Simulation summary

BiSc6Se3 in P21/m
functional: r²SCAN
cell volume per atom: 22.7 Å³/atom

K2ZnSb(SH)S3 in P-1
functional: r²SCAN
cell volume per atom: 24.8 Å³/atom

Ge2Te3 in P1
functional: r²SCAN
cell volume per atom: 38.0 Å³/atom

Ag8Sn3GeTe4S8 in Fmm2, non-spin-polarized
functional: r2SCAN+rVV10
cell volume per atom: 26.2 Å³/atom

Ag16Hg8Sn7MoSe32 in Cm
functional: r2SCAN+rVV10
cell volume per atom: 27.5 Å³/atom

Sr8Bi5As in I-4
functional: PBEsol
cell volume per atom: 34.9 Å³/atom

Co2AlGe2 in P3m1
functional: r²SCAN
cell volume per atom: 13.1 Å³/atom

Ti3Sn2O10 in Cmm2
functional: r²SCAN
cell volume per atom: 11.1 Å³/atom

NiTi7(CO3)16 in P-1
functional: r²SCAN
cell volume per atom: 11.5 Å³/atom

Co5Pt7 in Cm
functional: r²SCAN
cell volume per atom: 13.8 Å³/atom

Ni3IrGe4 in Pm
functional: r²SCAN
cell volume per atom: 13.9 Å³/atom

MnCo2In8 in Cmmm
functional: r²SCAN
cell volume per atom: 21.9 Å³/atom